First-principles data

## TlGa₃Al₂P₆ [P3m1]
r2SCAN meta-GGA results
direction-averaged hole mass m_h (harmonic mean): 0.326 m₀